Calculated properties

formula  symmetry  system  functional  remark  result
hexagonal NiPdGe  #189  -  MACE-MPA-0 (machine-learned potential)  -  formation energy from the elements -0.33 eV atom⁻¹
tetragonal Ta2WB2  #127  (100) facet, 18.2 Å thick  HSE06  -  electronic DOS in a window of about ±0.2 eV centered on the Fermi energy 0.262 states/eV per atom
Zr4SnSe10  -  point defect Sc_Zr (site 1 of 2) in a sheet, with 12.5% scandium  HSE06  doubtful: the k-mesh, or the interpolation on it, may be too coarse  work function Φ 6.34 eV
full-Heusler TiRu2Si  -  (110) facet, 10.5 Å thick  HISS  -  electronic DOS in a window of about ±0.2 eV centered on the Fermi energy 0.241 states/eV per atom
hexagonal MnCuGa  #194  (11-20) facet, 8.2 Å thick  r2SCAN  -  work function Φ 4.68 eV
Rb2LiVS4  Fddd  -  HSE06  -  theoretical band-gap energy 2.68 eV
triclinic KCl3  #2  (001) facet, 7.6 Å thick  r2SCAN  -  surface energy 0.06 J m-2
tetragonal ordered Mg0.875Zn0.125O  #123  neutral point defect V_Mg (site 4 of 4), 32-atom cell, chemical potentials of the pure elements  r2SCAN  -  formation energy 8.25 eV
hcp Ni  -  (10-11) facet, 5.6 Å thick  TASK  -  electronic DOS in a window of about ±0.2 eV centered on the Fermi energy 1.533 states/eV per atom; spin polarization near EF -83.43 %; largest local spin magnetic moment μ_spin 0.846 μ_B
Ta4Nb5  P-3m1  Hf substituting for Ta (next to 8 Nb), 1 in 16  r2SCAN  -  energy of substitution 0.33 eV
Sn2GeSi  I-42d  (110) surface, 4.3 Å film, hydrogen-capped  r2SCAN  -  conduction band minimum below the vacuum level 3.07 eV
tetragonal LaRhGeO  #129  (100) facet, 4.1 Å thick  HSE06  doubtful: the k-points may have missed a band edge, or a crossing of bands  theoretical band-gap energy 0.82 eV
tetragonal MnReIr8  #83  -  HSE06  -  electronic DOS in a window of about ±0.4 eV centered on the Fermi energy 0.568 states/eV per atom; spin polarization near EF 2.42 %; maximum zone-centre vibrational frequency of the computational cell 238.3 cm^-1; largest local spin magnetic moment μ_spin 4.151 μ_B
TaW3S6Se2  Pmm2  Br substituting for Se, 1 in 4  r²SCAN+rVV10  -  electronic DOS in a window of about ±0.4 eV centered on the Fermi energy 0.154 states/eV per atom
hexagonal Cu3Ge  #194  -  v2-sregTM  -  electronic DOS in a window of about ±0.4 eV centered on the Fermi energy 0.274 states/eV per atom
trigonal BaInTeO6  #149  -  MACE-MPA-0 (machine-learned potential)  -  V/N 17.3 Å³ per atom
hexagonal MgCu3Zn2  #194  (10-10) facet, 10.8 Å thick  r²SCAN+D4  -  electronic DOS in a window of about ±0.2 eV centered on the Fermi energy 0.347 states/eV per atom
TaW3S4Se4  Imm2  neutral Ta interstitial, 24-atom cell  r²SCAN+D3(BJ)  doubtful: the cells may differ in a second way, such as a distortion that only some of them made, so their differences needn't come from the stated change  maximum host-atom displacement 0.923 angstrom
trigonal MoPd2Au2  #164  (10-10) facet, 7.2 Å thick  vdW-DF3-opt2  -  electronic DOS in a window of about ±0.2 eV centered on the Fermi energy 0.789 states/eV per atom
Ir2Rh  -  (001)-cut slab, with a thickness of about 11 Å  PBEsol  -  cell parameter a 3.813 angstrom; b-axis length 3.813 angstrom; mean NN distance 2.645 angstrom; distance between the outermost atomic planes 9.384 angstrom
tetragonal Hf3MnIr2  #123  neutral point defect V_Mn, 24-atom supercell  WC  -  electronic DOS in a window of about ±0.4 eV centered on the Fermi energy 0.550 states/eV per atom
monoclinic Ga4P2AsSb  #6  neutral point defect Ga_As, 32-atom cell, chemical potentials of the pure elements  r²SCAN+D4  doubtful: it includes the strain energy of another functional's geometry  formation energy 1.76 eV
IrRh2In4  R-3m  (10-11) surface, 3.8 Å film  PBEsol+DMFT  -  long-time d-shell moment in the paramagnet (maximum over sites) 0.079 μ_B; largest equal-time local magnetic moment of any d shell 1.108 μ_B; mass enhancement m*/m 1.071
K2RuO2F4  C2/m  N substituting for O, 1 in 8  r2SCAN  -  cell parameter a 9.681 angstrom; b-axis length 5.933 angstrom; lattice parameter c 4.624 angstrom; ⟨dNN⟩ at the dopant site 1.656 angstrom; change in cell volume per atom 1.181 %
rhombohedral NaSmSe2  #166  -  r2SCAN  -  electronic DOS in a window of about ±0.2 eV centered on the Fermi energy 0.631 states/eV per atom; average electron speed at the Fermi level 1.025 10⁵ m/s; spin polarization near EF 99.94 %; largest local spin magnetic moment μ_spin 5.016 μ_B
rhombohedral YFeGe2  #166  neutral point defect Ge_Fe, 32-atom cell, chemical potentials of the pure elements  optB86b-vdW  not the ground state; doubtful: it includes the strain energy of another functional's geometry  formation energy 0.76 eV
V  -  (111)-cut slab, with a thickness of about 8 Å  HSE06  -  electronic DOS in a window of about ±0.2 eV centered on the Fermi energy 0.858 states/eV per atom
Ca6SeTe5  C2/m  Bi substituting for Te (site 1 of 3), 1 in 20  SOGGA11-X  doubtful  theoretical widest DOS gap near the Fermi level EF 2.178 eV
PdPb2  -  (100)-cut slab, with a thickness of about 14 Å  HSE06  doubtful  electronic DOS in a window of about ±0.2 eV centered on the Fermi energy 0.430 states/eV per atom
Hf2Ni9Al  P4/mmm  Fe substituting for Ni (site 3 of 4), 1 in 36  PBEsol  -  electronic DOS in a window of about ±0.4 eV centered on the Fermi energy 0.672 states/eV per atom; spin polarization near EF -18.61 %; total magnetization of the cell 3.494 μ_B; largest local spin magnetic moment μ_spin 1.857 μ_B
orthorhombic MnCo3B2  #42  (110) facet, 3.6 Å thick  HSE03  -  net magnetic moment μ 1.57 μ_B/atom
orthorhombic CdSnHg2Se4  #31  -  MACE-MPA-0 (machine-learned potential)  without LO-TO splitting  highest-frequency Γ mode without LO–TO splitting 150 cm^-1